DFT results

crystal, space group, case, functional, remark, result
kotulskite (PdTe), P63/mmc, "(10-10) surface, 14.4 Å film", r2SCAN, -, electronic density of states near the Fermi level (within about 0.2 eV) 0.462 states/eV per atom
CaHg2, "P6/mmm, No. 191", "(11-20) surface, film thickness 4.9 Å", r2SCAN+D3(BJ)-ATM+SOC, -, surface formation energy 0.90 J m⁻²
CoPt14V, "P4/mmm, No. 123", -, r2SCAN, -, electronic density of states near the Fermi level (within about 0.4 eV) 1.089 states/eV per atom; spin polarization near the Fermi level 4.82 %; highest spin magnetic moment among all atomic sites 2.332 μ_B
Pt2Ta, "I4/mmm, No. 139", "(001) surface, film thickness 16.8 Å", PBEsol, -, electronic density of states near the Fermi level (within about 0.2 eV) 0.521 states/eV per atom
CaY3, "P63/mmc, No. 194", "(10-10) surface, film thickness 12.6 Å", r2SCAN, -, work function φ 3.21 eV
YScInN3, P4/nmm, -, HISS, -, "calculated direct gap Eg,dir 2.297 eV"
Al6AsPSb4, "P1, No. 1", "neutral Al on the P site, 48-atom host supercell, chemical potentials taken from the elemental phases", N12, doubtful, E_f 3.33 eV
MgGaAlO4, Imma, -, PBEsol, -, maximum zone-centre phonon frequency ω_max of the modelled cell 709.7 1/cm
FeO6PbSr2, "P21/c, No. 14", -, r2SCAN, not the ground state, electronic density of states near the Fermi level (within about 0.4 eV) 0.096 states/eV per atom; spin polarization near the Fermi level 58.70 %; highest spin magnetic moment among all atomic sites 3.261 μ_B
AsBa2, "Fm-3m, No. 225", -, SOGGA, -, electronic density of states near the Fermi level (within about 0.4 eV) 0.779 states/eV per atom
Ga4PtRu3, "R-3m, No. 166", "(10-10) surface, film thickness 4.9 Å", PBEsol, -, work function φ 4.87 eV
Ag7Rh, "Fm-3m, No. 225", -, SOGGA, -, electronic density of states near the Fermi level (within about 0.4 eV) 0.447 states/eV per atom; modulus of rigidity (Hill average) 39.63 GPa; E_VRH 108.7 GPa; C11 167.9 GPa; C12 127.6 GPa; C44 62.15 GPa
AgC4N3, "Ima2, No. 46", "free-standing 2D crystal, 1-layer", HLE16, -, ionisation energy 7.66 eV
GaAl3BAs5, R3m, -, LDA, doubtful: it includes the strain energy of another functional's geometry, E_form -0.21 eV per atom
C2N2Ti3V, "Cm, No. 8", "neutral B interstitial, 32-site supercell", r2SCAN, -, largest displacement of a host atom 0.379 angstrom
Ba3Ga2, "C2/c, No. 15", -, PBEsol, -, elastic-constant Debye temperature TD 132.4 K
Ti7Rh, Immm, "(100) surface, 7.7 Å film", r2SCAN, -, average nearest-neighbor distance ⟨dNN⟩ 2.635 angstrom; film thickness measured between the outermost atomic centers 6.040 angstrom; minimum interatomic distance 2.449 angstrom
SiTe, "P-3m1, No. 164", "I dopant on a Te site (site 3 of 3), 1 in every 24 substituted", LDA, doubtful: it includes the strain energy of another functional's geometry, substitutional energy 0.07 eV
NbSnTi2, "P42/mmc, No. 131", "As dopant on a Sn site, 1 in every 8 substituted", OFR2, doubtful: it includes the strain energy of another functional's geometry, substitutional energy -0.76 eV
Pt5S2Se3Te5, P3m1, "Bi substituting for Te (site 4 of 5), 1 in 15", OFR2, -, electronic density of states near the Fermi level (within about 0.4 eV) 0.318 states/eV per atom
NbNi2SeTe2, "P21/m, No. 11", "free-standing 2D crystal, 2-layer", PBEsol, -, work function φ 4.59 eV
Cs5CuSb2, "R-3m, No. 166", "(11-20) surface, film thickness 9.5 Å", HSE06, -, ionisation energy 2.30 eV
AlBa8Ga3Ir4, "R3m, No. 160", -, PBEsol, -, electronic density of states near the Fermi level (within about 0.4 eV) 0.928 states/eV per atom; modulus of rigidity (Hill average) 4.51 GPa; E_VRH 12.51 GPa; C11 45.85 GPa; C12 33.93 GPa; C13 5.90 GPa
ordered Mg0.5Hg0.5S, "R-3m, No. 166", "Sb dopant on a S site, 1 in every 14 substituted", WC, -, net spin magnetisation per cell 1 μ_B; highest spin magnetic moment among all atomic sites 0.552 μ_B
BiBr6CsGe, "P312, No. 149", "(11-20) surface, film thickness 7.3 Å", r2SCAN, -, surface formation energy 0.07 J m⁻²
Hf3RhS6, "R-3, No. 148", "(11-20) surface, film thickness 9.1 Å", r2SCAN, -, work function φ 5.06 eV
LuPd2Si2, "I4/mmm, No. 139", "Au dopant on a Pd site, 1 in every 10 substituted", r2SCAN, -, a-axis lattice constant 4.085 angstrom; c 9.975 angstrom; avg. dopant–NN distance (4 neighbors) 2.509 angstrom; relative variation of the volume per atom 0.738 %
AgBaSe3Y, "Cmcm, No. 63", "(110) surface, film thickness 12.1 Å", LDA, -, ionisation energy 4.84 eV
LaCo4Si, Cmmm, -, PBEsol, -, volume per atom 13.5 Å³/atom
Mo2Ti, "P-3m1, No. 164", "(10-11) surface, film thickness 8.9 Å", HSE03, -, electronic density of states near the Fermi level (within about 0.2 eV) 1.007 states/eV per atom
AlCZr2, "R-3m, No. 166", "(11-20) surface, film thickness 9.9 Å", HSEsol, -, electronic density of states near the Fermi level (within about 0.2 eV) 0.534 states/eV per atom
AuIn2Sc3, "P4/mmm, No. 123", "Sn dopant on an In site, 1 in every 8 substituted", MS-B86bl, doubtful: it includes the strain energy of another functional's geometry, substitutional energy -0.24 eV